zinc-blende-type Al0.75Sc0.25N alloyed with In at a cation fraction of 16.7% (cell and ions relaxed to zero stress, single Al28Sc12In8N48 SQS cell) was studied in r2SCAN+rVV10, where its effective coordination number of Al equals 4.0, its average first-shell bond length of Al equals 1.915 Å, its effective coordination number of Sc equals 4.0, its average first-shell bond length of Sc equals 2.071 Å, its effective coordination number of In equals 4.0 and its average first-shell bond length of In equals 2.135 Å.

N2H4 on a (2×2)-O overlayer at hcp hollows on Ru(0001), θ_O = 1/4 ML (molecular adsorbate, areal density 0.99 nm⁻²) was studied in rev-vdW-DF2 (remark: not checked against measurements), where its E_ad (negative values indicate attraction to the surface) equals -1.67 eV.

CHCHC* → CHCC* + H* on C49 TiSi2(021) (Si-terminated, a < c < b setting) was studied in optB88-vdW//rev-vdW-DF2 (remark: the same calculation in rev-vdW-DF2 missed its lab check; a much lower path may exist), where its forward activation barrier from the adsorbed reactant equals 1.59 eV.

Within LDA, ZrO2 in the polar orthorhombic Pca2_1 structure with Gd replacing 3.12% and Sc replacing 3.12% of the cations, charge-balanced by vacancies on 1.56% of the O sites (unstressed, a single quasi-random Zr30GdScO63 supercell, uniform P reversal in which polar and spacer layers trade places) (remark: not checked against measurements) is found to have a barrier height for polarization switching of 32.9 meV per formula unit, an energy offset of the reversed-polarization state from the starting state, without dopant migration of 20.4 meV per formula unit and a P_sp (half the switching charge along c) of 50.8 μC/cm².

Within r2SCAN+rVV10, the band of the antisymmetric deformation of CH3 bonded to C (mixed with the scissor of CH2 bonded to C and N; 5 modes per cell) at the reacting site after the step Ge-H* + Hf(NEtMe)4 → Ge-Hf(NEtMe)3* + HNEtMe on H-passivated Ge(100)-2×1 surface made up of H–Ge–Ge–H dimers (1.3 nm² supercell) (remark: not checked against measurements; this method's intensities are noisy on Si and Ge, and weak ones by twofold or more; the product may have lower forms) is found to have a surface-normal component of the infrared intensity per cell of 15 km/mol.

Within r2SCAN, an N dangling bond (backed by two Si) near the interface of Si3N4 on the polar faces of Al0.25Ga0.75N (3.3 Å into the amorphous Si3N4 from interface 1, the metal face, (0001), of Al0.25Ga0.75N against Si3N4, total charge 0, reaction: N• + H2 → N-H + H) (remark: one path at one site in one model; not checked against measurements) is found to have an E_IS − E(DB⁰) − E(H2, gas) of 0.45 eV, a TS energy referenced to the separated reactants, neutral dangling bond and gas-phase H2 of 0.65 eV, a ΔE_FS vs. DB⁰ + H2(g) of -0.05 eV and an asymptotic reaction energy (separated reactants to separated products) of -0.05 eV.

Within rev-vdW-DF2, the elementary step MoCl* → Mo* + Cl* on Mo(110) in the presence of 14.3 preadsorbed Si* per nm² (1.12 nm² surface supercell) (remark: this method missed its lab check on clean surfaces' barriers; the surface itself rearranges; the barrier may be too high, as the path starts above the reactants' lowest state) is found to have a forward activation barrier from the adsorbed reactant of 0.60 eV and an E_a of the reverse step, with the products adsorbed apart as the reference of 0.44 eV.

the dissociation of gaseous Ir(O)H2⁺ into Ir(O)H and H⁺ was studied in ωB97M-V//ωB97X-D3(BJ) (remark: not checked against measurements), where its fragmentation energy at 0 K equals 7.24 eV.

Within r2SCAN, an O atom (bonded to 1 In and 2 Ga; 3.47 Å from the defect) at an O vacancy (charge +2; the missing O was bonded to 1 In, 1 Ga and 1 Zn; nearest metals Zn at 2.1 Å, Ga at 2.7 Å, In at 2.9 Å, Zn at 3.4 Å and Ga at 3.5 Å) in a-In–Ga–Zn–O with cation ratio In:Ga:Zn = 1:2:1 (remark: such values missed their lab check; a learned potential made the glass; includes a lasting rearrangement of the glass) is found to have an oxygen-17 quadrupolar coupling C_Q of 6.13 MHz and a quadrupolar asymmetry parameter η_Q of 0.54.

Within rev-vdW-DF2 on r2SCAN+rVV10 geometries, one Y atom on a free-standing GaS monolayer missing one S atom from its upper face (remark: the same calculation in r2SCAN+rVV10 missed its lab check; may not be converged; a lower state that displaces an atom of the sheet isn't counted) is found to have a binding energy at the global-minimum site with respect to the free atom, positive if bound of 3.94 eV and a lowest-energy-site energy with respect to an adatom on the pristine monolayer of -2.19 eV.

the reaction in which OH⁻, accompanied by N(CH3)4⁺, splits the Si–N bond of the silicon nitride model fragment Si(NH2)2(OH)-NHSiH3 in an aqueous medium (3 more waters included explicitly, 1 mol dm⁻³ etchant with its components already associated, proceeds associatively) was studied in r2SCAN-D4/SMD//B3LYP-D4 (remark: this method missed its lab check; the change with temperature is unreliable; ωB97M-V's Si-N barriers are far below those from measured etch rates), where its decadic logarithm of the Eyring–Polanyi rate per bond in s⁻¹ at 80 °C with the pre-formed etchant complex at 1 mol dm⁻³ equals 3.5.

The removal of one surface atom as Ru(g) on RuAl(110) + 12.0 S/nm² (adsorbed on the bare surface) (surface unit cell of 1.00 nm²) was studied in r2SCAN+rVV10 (remark: not checked against measurements; a rebuilt layer, which a real surface needn't reach; an upper bound; r2SCAN+rVV10's magnetism here may be an artefact), where its energy of removal at the most favourable site found, using surface ligands where any are needed equals 6.79 eV.

Cu(100) with 1/4 ML of substitutional Pt in the topmost layer was studied in r2SCAN+rVV10 (remark: the added element's arrangement is assumed), where its Cu d-band center relative to E_F, topmost layer equals -2.41 eV and its Pt d-band center relative to E_F, topmost layer equals -2.50 eV.

Within r2SCAN+SOC + Boltzmann transport with a constant mean free path, Ti2Rh6B (space group Fm-3m, #225) (crystal structure from r2SCAN) (remark: not checked against measurements) is found to have a three-axis-averaged transverse orbital Δρ/ρ(0) at Bℓ = 100 T nm (ℓ the mean free path) of 0.80 %, a three-axis-averaged transverse orbital Δρ/ρ(0) at Bℓ = 1000 T nm (ℓ the mean free path) of 34 %, a longitudinal orbital magnetoresistance Δρ/ρ at Bℓ = 100 T nm, averaged over three axes of 0.21 % and a longitudinal orbital magnetoresistance Δρ/ρ at Bℓ = 1000 T nm, averaged over three axes of 5.3 %.

Within HSE06, substitutional Gd on the Si site in Si2CN4 (space group Aea2, #41) is found to have a nearest-neighbor Gd-N distance (charge state +3) of 2.20 Å, an off-center distance of the Gd dopant, charge state +3 of 2.26 Å, a nearest-neighbor Gd-N distance (charge state 0) of 2.23 Å, an off-center distance of the Gd dopant, charge state 0 of 1.03 Å, a nearest-neighbor Gd-N distance (charge state -1) of 2.24 Å and an off-center distance of the Gd dopant, charge state -1 of 0.77 Å.

three-coordinated Si bonded to one Ge, one O and one Si near the interface of HfO2/SiO2 on Si0.75Ge0.25(001) biaxially strained to Si (0.6 Å into the Si0.75Ge0.25 from interface 1, the upper (001) face of Si0.75Ge0.25 against SiO2, total charge 0, reaction: Si• + H2S → Si-SH + H) was studied in HISS (remark: one path at one site in one model; the released atom ends up bonded, not free; an end point may not be fully relaxed; more than one step, with one saddle converged; not checked against measurements), where its TS energy referenced to the separated reactants, neutral dangling bond and gas-phase H2S equals 1.37 eV.

Within scalar-relativistic r2SCAN, the argon–gold neutral-atom pair in isolation (lowest electronic state found, interaction energy divided by the bare nuclear Coulomb repulsion) (remark: not checked against measurements) is found to have a φ(r = 1.3 Å) of 0.00265, a φ(r = 1.4 Å) of 0.00187, a φ(r = 1.5 Å) of 0.00131, a φ(r = 1.6 Å) of 0.000906, a φ(r = 1.8 Å) of 0.000426 and a φ(r = 2 Å) of 0.000197.

The etch reaction TiO2(s) + 4 Hhfac(g) → Ti(hfac)4(g) + 2 H2O(g) of TiO2(s) (space group P42/mnm) was studied in RPBE//r2SCAN+rVV10 (remark: only r2SCAN+rVV10 has a lab check's verdict), where its overall reaction energy, normalised to the number of atoms removed equals 0.75 eV.

A vacancy on the Si sublattice in zinc-blende Si0.5Ge0.5 (an ordered alloy, charge -3, spin 1/2, about C2v symmetry, nucleus: Si with 4 Ge at 2.40 to 2.43 Å, 2.43 Å from the atom with the most spin, mean of 4 alike) was studied in DD-PBE0 on HSE06 geometries, where its integrated spin magnetization in the atom's Voronoi volume equals 0.022 electrons.

Within HSE06 ΔSCF on r2SCAN geometries, an O atom (neighbours Ga at 1.88 Å (which has 4 O), Ga at 1.90 Å (4 O), In at 2.09 Å (5 O); 2.52 Å from the defect) at interstitial H (charge -1; as H on metal; nearest metals Ga at 1.6 Å, In at 1.9 Å, Ga at 2.7 Å, In at 2.9 Å and Ga at 3.0 Å) in amorphous InGaO_x (In/Ga = 1/1) (remark: not checked against measurements; a learned potential made the glass; usually not the lowest form at this charge; without the cell's charged background, about 0.2 eV higher per unit of positive charge) is found to have an O 1s core-level binding energy shift relative to the O average in the defect-free film of 0.22 eV.

solid-phase Ru(C11H16N)2 (molecular crystal, space group P21212, 2 formula units per primitive cell, hypothetical packing copied from the Fe analogue) was studied in rev-vdW-DF2, where its density equals 1.457 g cm⁻³, its length of the shortest crystallographic axis equals 6.610 Å, its second-largest lattice constant equals 10.523 Å and its largest of the lattice parameters a, b and c equals 13.948 Å.

the bond-breaking step that turns adsorbed CH3C(C)CH3 into adsorbed CH3C(C)CH2 plus hydrogen adatom on Al/Ni-terminated NiAl(110) was studied in rev-vdW-DF2 (remark: not checked against measurements), where its energy of reaction with all species adsorbed separately equals 0.42 eV.

An O atom (bonded to 2 In and 1 Zn; 3.76 Å from the defect) at interstitial H (charge -1; as a hydroxyl; nearest metals Zn at 2.2 Å, Zn at 2.3 Å, In at 2.5 Å, Zn at 2.7 Å and Zn at 2.9 Å) in a-In–Ga–Zn–O with cation ratio In:Ga:Zn = 1:1:4 was studied in HSE06 on r2SCAN geometries (remark: such values missed their lab check; a learned potential made the glass; metals trap two of the electrons, and in HSE06 such forms are almost never as stable as charge +1; includes a lasting rearrangement of the glass), where its oxygen-17 quadrupolar coupling C_Q equals 4.72 MHz.

A vacancy on the Hf sublattice in monoclinic HfO2 (overall spin moment 0 μB when the defect charge is 0, 1 μB when it is -1) was studied in HISS (remark: a lower electronic state was found; one vibration describes it poorly; such values missed their lab check), where its S (q = 0, from the q = -1 geometry) equals 39, its effective harmonic phonon energy of the q = 0 potential energy curve in the 0/-1 configuration coordinate diagram equals 73 meV, its S (q = -1, from the q = 0 geometry) equals 140 and its effective harmonic phonon energy of the q = -1 potential energy curve in the 0/-1 configuration coordinate diagram equals 30 meV.

Within PBEsol, cation-deficient wurtzite AlN with 2.08% of cation sites vacant to compensate Si on 6.25% of cation sites ((0001) film, +3% biaxial strain, one Al44Si3N48 SQS) (remark: not checked against measurements) is found to have a unit-cell edge length a of 3.197 Å and a unit-cell parameter c of 4.877 Å.

Within r2SCAN, the nitrogen-on-oxygen substitutional defect in InGaZnO4 (amorphous, low density, 4.75 g/cm³) (remark: a learned potential made the glass; not checked against measurements, and a related check on crystals missed) is found to have a standard deviation over sites of the reaction energy for filling the O vacancy from ½N2 (charge 0 when empty, -1 when filled, Fermi level at the CBM) of 0.62 eV.

Within rev-vdW-DF2//r2SCAN+rVV10, the removal of one surface atom as AlI(g) on I-covered Al(110) at a coverage of 1.1 I atoms/nm², starting from the clean surface (surface unit cell of 0.90 nm²) (remark: not checked against measurements; an upper bound) is found to have an energy of removal at the most favourable site found, using surface ligands where any are needed of 2.21 eV.

hydrogen interstitial (H_i) in a-In-Ga-Zn-O with In:Ga:Zn = 4:2:3 (168-atom model no. 6) was studied in HISS + transition-state theory with r2SCAN prefactors (remark: a learned potential made the glass; the activation energy is too high, to judge by measurements; the highest saddle's energy is only estimated), where its activation energy of the defect diffusion coefficient, charge +1, 100–400 °C equals 1.12 eV and its common logarithm of the pre-exponential diffusion constant D₀ in cm² s⁻¹, charge state +1, 100 to 400 °C equals -1.3.

Within r2SCAN-D4//PBE0-D3(BJ), the gas-phase reaction [Y(NEt2)3]2 → 2 Y(NEt2)3 (remark: not checked against measurements) is found to have an enthalpy of dissociation at 298 K of 200.9 kJ mol⁻¹.

An ordered monolayer of the sulfonic acid C12H26O3S (R-SO3H → RSO3* + H*, R = dodecyl, H* on a surface anion) on pristine (111) face of Cu2O (coverage 3.23 molecules nm⁻², 1 per surface cell) was studied in BEEF-vdW on rev-vdW-DF2 geometries (remark: this kind of calculation missed its lab check; such changes were mostly too negative; a non-stoichiometric surface may be more stable; includes a rearrangement of the surface), where its ΔΦ (vacuum level shift, no band bending) equals -0.83 eV.

A free-standing 0.62 nm thick (110) film of RuSi (space group Pm-3m) (3 atomic layers) was studied in PBEsol on rescaled r2SCAN geometries (remark: not checked against measurements), where its formation energy per atom relative to the parent bulk crystal at 0 K equals 0.499 eV/atom and its energy relative to bulk, normalised to the nominal surface area (T = 0 K) equals 2.00 J/m^2.

Within r2SCAN-D4//PBE0-D3(BJ), the gas-phase reaction Ge(OH)3 → Ge(OH)2 + OH (remark: not checked against measurements) is found to have a bond dissociation enthalpy at 298 K of 212.5 kJ mol⁻¹.